{"formula": "gaseous BiI", "case": "name: bismuth monoiodide", "xc": "ωB97X-D3(BJ)", "Hirshfeld charge on the Bi atom [e]": 0.16, "Hirshfeld charge on the I atom [e]": -0.16, "Hirshfeld spin population on the Bi atom": 1.81, "Hirshfeld spin population on the I atom": 0.18}